Computed values

## CoFeTa$_{4}$ in I422
r²SCAN results
lattice parameter a: 6.047 Å
lattice parameter c: 5.056 Å
mass density: 15.06 g/cm3
mean nearest-neighbour distance: 2.571 Å
mean nearest-neighbour (NN) distance of tantalum for a coordination number of 15: 2.977 Å

## CoMn$_{3}$ in Pmmn
MEAM (force field) results
incompressibility: 155 GPa

## ordered Cs$_{2.5}$K$_{0.5}$Sb$_{0.5}$As$_{0.5}$ in P$\bar{6}$m2, 1 + 1 superlattice
TM results
theoretical band gap: 0.00 eV

## Pt2Co3Cu3 in R-3m, 2 + 2 superlattice
PBEsol results
net magnetic moment μ: 0.71 μ_B/atom

## YCoFeSiGe in P-4m2, 1 + 1 superlattice
PET-OMat-S (machine-learned potential) results
G$_{VRH}$: 82.42 GPa
Hill Young's modulus E$_{H}$: 205.3 GPa
Poisson's ratio ν$_{H}$ in the Hill approximation: 0.246
aggregate compressional wave velocity V$_{P}$: 6.097 km/s
transverse sound velocity v$_{t}$ of the polycrystalline aggregate: 3.540 km/s
elastic Debye temperature θ$_{D}$: 470.4 K

## Ni$_{3}$Cu$_{3}$MoTa in P$\bar{6}$m2, 1 + 1 superlattice
r²SCAN results
N(E) within ~0.4 eV of E$_{F}$: 1.009 states/eV per atom

## ordered Hf$_{0.25}$Ti$_{0.25}$Zr$_{0.5}$TaGe in P4mm, 2 + 2 superlattice
PET-MAD-S 1.6 (machine-learned potential) results
cell volume per atom: 18.2 Å³/atom

## CaNaCl$_{3}$ in R3c
PBEsol results
cell volume per atom: 25.9 Å³/atom

## In$_{4}$AuAg in P$\bar{3}$m1, 4 + 4 superlattice
PBEsol results
N(E) within ~0.4 eV of E$_{F}$: 0.317 states/eV per atom

## ZnY$_{3}$N in Pm$\bar{3}$m
PET-MAD-S 1.6 (machine-learned potential) results
Poisson's ratio ν$_{H}$ in the Hill approximation: 0.218
aggregate compressional wave velocity V$_{P}$: 5.286 km/s
transverse sound velocity v$_{t}$ of the polycrystalline aggregate: 3.175 km/s
elastic Debye temperature θ$_{D}$: 375.1 K

## Cu3FeSe4 in P-43m
AM05 results
N(E) within ~0.4 eV of E$_{F}$: 0.448 states/eV per atom
spin polarisation in the vicinity of the Fermi level: 61.70 %
largest atomic spin magnetic moment: 2.618 μ_B

## RbBrCl$_{2}$ in R$\bar{3}$m
r²SCAN results
ΔH$_{f}$: -1.25 eV atom⁻¹
measured: RbBrCl2 (phase not stated): formation enthalpy = -116.2 kcal/mol (298 K)

## ordered RhAl$_{0.5}$In$_{0.5}$ in P$\bar{3}$m1, 3 + 3 superlattice
PBEsol results
cell volume per atom: 14.8 Å³/atom

## PbAuY$_{2}$ in P2$_{1}$/m
r²SCAN results
cell volume per atom: 26.6 Å³/atom

## SnHfTe4 in P3m1, No. 156, superlattice with 2/2 periodicity
HSE06 results
theoretical band gap: 0.00 eV

## InHS in P$\bar{1}$
rev-vdW-DF2 results
ΔH$_{f}$: -0.38 eV atom⁻¹

## VSe2H, sheet, two layers, turned 180°, Se over Se
TASK results
theoretical smallest direct gap: 2.131 eV

## ZrHf$_{2}$N in Cmmm
r²SCAN results
lattice parameter a: 4.860 Å
length of lattice vector b: 9.082 Å
lattice parameter c: 3.200 Å
mass density: 10.87 g/cm3
mean nearest-neighbour distance: 2.236 Å
mean nearest-neighbour (NN) distance of zirconium for a coordination number of 2: 2.430 Å

## BiCuPtBa$_{2}$Sb in P3m1, 2 + 2 superlattice
PET-MAD-S 1.6 (machine-learned potential) results
incompressibility: 51 GPa

## ordered NbAl$_{0.5}$Ga$_{0.5}$ in P2/c, 2 + 2 superlattice
PET-OMat-S (machine-learned potential) results
ΔH$_{f}$: -0.27 eV atom⁻¹

## Zn$_{2}$Ru$_{3}$Cr in P4/mmm
PBEsol results
remark: doubtful
net magnetic moment μ: 0.11 μ_B/atom

## Zn$_{6}$CuGaTi$_{4}$ in P2/m, 1 + 1 superlattice
HSE06 results
N(E) within ~0.4 eV of E$_{F}$: 0.338 states/eV per atom
spin polarisation in the vicinity of the Fermi level: 6.74 %
largest atomic spin magnetic moment: 1.275 μ_B

## Ge3SSeTe in Imm2
HSE06 results
theoretical band gap: 0.30 eV

## Ga$_{2}$Mn$_{2}$Se$_{5}$, ultrathin sheet, two layers, parallel, Se over Ga
r²SCAN results
vacuum work function: 4.05 eV